When an O atom (bonded to 1 In, 1 Ga and 1 Zn; 2.45 Å from the defect) at an O vacancy holding one H (charge -1; as H on metal; the missing O was bonded to 2 In, 1 Ga and 1 Zn; nearest metals In at 1.8 Å, Zn at 1.9 Å, Ga at 2.3 Å, In at 2.6 Å and Zn at 3.0 Å) in amorphous form of InGaZnO4 is calculated with HSE06 on r²SCAN geometries (remark: such values missed their lab check; a learned potential made the glass; it may ionize in a larger cell; metals trap two of the electrons, and in HSE06 such forms are almost never as stable as charge +1), the ¹⁷O QCC (C_Q) is 4.33 MHz.
We ran r²SCAN+rVV10 on the band of the Hf-O stretch of OH bonded to Hf (one mode per cell) at the reacting site before the step O-HfCl2(OH)* + H2O → O-HfCl(OH)2* + HCl (earlier: HfCl4 binds at O-H and loses Cl as HCl, then H2O replaces the grafted group's Cl with OH, releasing HCl) on α-cristobalite SiO2(101) with 4.9 single silanols per nm² (1.6 nm² cell) (remark: not checked against measurements; less sure, as it couples to atoms that were held) and found that its I_IR per cell (E ⊥ surface) is 0.2 km/mol.
We ran rev-vdW-DF2 on TiI4 adsorbed on Al-terminated Al3Ti(110) precovered with 7.1 CH3 per nm² (1.4 nm² cell) (remark: the layer has a lower arrangement that the search missed; the search may have missed a lower arrangement of the layer; the layer is metastable; a rough estimate, and no saddle; the path's top lies elsewhere) and found that its adlayer penetration energy, referenced to the gas-phase molecule is 1.15 eV.
We ran r²SCAN with HSE06 band edges + a polaron self-interaction correction on a scandium-for-germanium substitution in argutite (GeO2) (remark: less sure for a partly filled d or f shell; the host's gap may be too narrow; this method missed its lab check) and found that its E(0/-) - E_VBM is 0.65 eV and its E_CBM - E(0/-) is 3.10 eV.
We ran ωB97M-V/SMD//B3LYP-D4 on the aqueous cleavage of the Si-Sb bond of SiF3-SbH2 (a cluster model of antimony-doped silicon) by OH⁻ (3 further explicit waters, etchant at 1 mol/L, associative path) (remark: this method missed its lab check) and found that its Gibbs energy ΔG of the post-reactive complex relative to the reactants at infinite separation (25 °C) is -148.8 kJ/mol.
When a Zn atom (bonded to 4 O; 2.89 Å from the defect) at interstitial H (charge -1; as H on metal; nearest metals In at 1.8 Å, In at 1.9 Å, Zn at 2.9 Å, Zn at 3.0 Å and Zn at 3.2 Å) in amorphous In-Zn oxide (In:Zn = 1:1) is calculated with LAK on r²SCAN geometries (remark: such values missed their lab check; a learned potential made the glass; usually not the lowest form at this charge), the ⁶⁷Zn NQCC (C_Q) is 25.2 MHz.
We ran ωB97M-V//ωB97X-D3(BJ) on gaseous Mg(NHMe)(NEtMe) (name: (ethylmethylamido)(methylamido)magnesium) and found that its Mg 3s character of the added electron's orbital in the geometry-optimised anion is 52 %, its N 2p character of the added electron's orbital in the geometry-optimised anion is 5 %, its N 2s character of the added electron's orbital in the geometry-optimised anion is 5 %, its added-electron orbital character not attributable to occupied free-atom shells (geometry-optimized anion) is 35 % and its r_rms of the extra electron's orbital in the relaxed anion is 2.6 Å.
We ran r²SCAN+rVV10 on the reaction Ta-N-H* + BCl3 → Ta-N-BCl2* + HCl (next cycle's ligand exchange; following N-H* + TaCl5 → N-TaCl4* + HCl and then N-TaCl4* + NH3 → N-TaCl3(NH2)* + HCl and then N-TaCl3(NH2)* + NH3 → N-TaCl2(NH2)2* + HCl and then N-TaCl2(NH2)2* + NH3 → N-TaCl(NH2)3* + HCl and then N-TaCl(NH2)3* + NH3 → N-Ta(NH2)4* + HCl; the grafted Ta is bonded to one NH of the surface) on (0001) surface of β-Si3N4 covered with NH2 (6.0 nm⁻²) and NH (6.0 nm⁻²) (1.50 nm² surface cell) (remark: not checked against measurements) and found that its reactant E_ad (negative for exothermic adsorption) is -2.14 eV, its ΔE_rxn (separated reactants → separated products) is -0.61 eV, its reaction energy ΔE at the best site sampled, with reactants and products at infinite separation is -0.83 eV, its pre-desorption reaction energy E_rxn (vs. separated reactants) is -1.90 eV and its energy required to desorb the gaseous product is 1.29 eV.